cubic wolfram (space group Im-3m, No. 229) (in compression along [111], other stresses relaxed) was studied in r²SCAN (remark: past the first instability in r2SCAN), where its shortest W-W distance (among the unstrained crystal's neighbours, at the highest stress) equals 1.92 Å and its longest W-W distance (among the unstrained crystal's neighbours, at the highest stress) equals 3.18 Å.